First-principles data

formula	theory	remark	Ta-N distance in the transition state (breaking bond) [Å]	magnitude of the transition state's imaginary frequency (rigid slab) [cm-1]	net Bader charge on the adsorbate in the transition state [e]	zero-point correction to the forward barrier [eV]
reaction Ta((CH3)3CN)(CH3NCH2)(N(CH3)2)2* → Ta((CH3)3CN)(N(CH3)2)2* + CH3NCH2* on Si-terminated TaSi2(10-12)	rev-vdW-DF2	-	3.40	99	-0.95	-0.01
Ta–ligand bond breaking in Ta(N(CH₃)₂)3* to form Ta(N(CH₃)₂)2* and N(CH₃)₂* on the Al-terminated Al₃Ta(110) slab	rev-vdW-DF2	-	2.78	168	-1.16	-0.04
Ta(CH₃O)₂(NH₃)(ads) → Ta(CH₃O)₂(ads) + NH₃(ads) on ε-TaN(10-11) (N termination)	rev-vdW-DF2	the barrier may be too low, as DFT didn't follow the whole path	2.86	133	0.59	-0.03